Calculated properties

Task: estimate the r2SCAN+U+rVV10 result for C2H6KO10P2V2 in P-1.
Answer: magnetisation 0.045 T

Task: estimate the r2SCAN result for Co4Al5Si in C2/m.
Answer: mean Bader basin volume (Co) 20.6 Å³, mean Bader basin volume (Al) 6.7 Å³ and mean Bader basin volume (Si) 14.0 Å³

Q: What does r2SCAN shifted to the HSE06 gap give for In2GeF6 in Fm-3m?
A: The onset of direct absorption at 10 per μm is 4.69 eV, the direct absorption at 589 nm is 0.00 per μm and the efficiency of an ideal solar cell 0.5 μm thick by direct absorption is 0.0 %.

Q: What does r2SCAN+rVV10 give for V2SiTe4 in P21/c?
A: The volume is 24.3 Å³/atom.

Task: estimate the r2SCAN result for gadolinium orthogallate (GdGaO3) in R-3c.
Answer: mean Bader charge (Gd) 2.16 e, mean Bader charge (Ga) 2.01 e and mean Bader charge (O) -1.39 e

Q: What does r2SCAN give for CuPSe in Pnma?
A: The field gradient Vzz (Cu) is 2.05 ×10²¹ V/m², the field gradient's asymmetry (Cu) is 0.64, the quadrupole coupling size (Cu) is 10.9 MHz, the highest NQR line (Cu) is 5.81 MHz, the field gradient Vzz (P) is -9.04 ×10²¹ V/m² and the field gradient's asymmetry (P) is 0.01.

Task: estimate the r2SCAN+SOC result for Fr3Ge2Cl7 in I4/mmm.
Answer: valence spin splitting 0.00 meV, valence spin splitting coefficient α 0.00 eV Å, conduction spin splitting 0.00 meV and conduction spin splitting coefficient α 0.00 eV Å

Q: What does r2SCAN+rVV10 give for C14H12InN5O8 in Aea2?
A: The mean electron effective mass is 31.00 m_e.

Q: What does r2SCAN+rVV10 give for Ge2SiF8 in C2/m?
A: The distance to the next valence band is 0.51 eV.

Q: What does r2SCAN give for Rb2LiAsO4 in Cmc21?
A: The mean Bader basin volume (Rb) is 25.5 Å³, the mean Bader basin volume (Li) is 3.0 Å³, the mean Bader basin volume (As) is 8.0 Å³ and the mean Bader basin volume (O) is 17.9 Å³.

Q: What does r2SCAN+rVV10 give for C11H8ClN5O7 in P-1?
A: The nearest neighbours (H–N) is 1.01 Å, the nearest neighbours (C–H) is 1.08 Å, the nearest neighbours (O–N) is 1.23 Å, the nearest neighbours (C–O) is 1.25 Å, the nearest neighbours (C–N) is 1.34 Å and the nearest neighbours (C–Cl) is 1.70 Å.

Task: estimate the r2SCAN result for Mg12ZnGa3 in P4/mmm.
Answer: states at the Fermi level per eV per atom of its element (Zn 3d) 0.005, states at the Fermi level per eV per atom of its element (Ga 4s) 0.050 and states at the Fermi level per eV per atom of its element (Ga 4p) 0.60

Q: What does r2SCAN give for Ir5InGa4 in P4/mmm?
A: The volume is 14.4 Å³/atom.

Q: What does r2SCAN+rVV10 give for C10H9ClO2 in P-1?
A: The nearest neighbours (H–O) is 1.01 Å, the nearest neighbours (C–H) is 1.08 Å, the nearest neighbours (C–O) is 1.24 Å, the nearest neighbours (C–C) is 1.35 Å and the nearest neighbours (C–Cl) is 1.74 Å.

Q: What does r2SCAN give for NaMgRhH6 in F-43m?
A: The gap slope with pressure is -33.0 meV/GPa, the calculated gap slope with log volume is 1.79 eV, the calculated least direct gap slope with log volume is -0.44 eV and the hydrostatic bulk modulus is 54.3 GPa.

Task: estimate the r2SCAN result for La2Cu2Sn in Cmmm.
Answer: states at the Fermi level 0.70 per eV per atom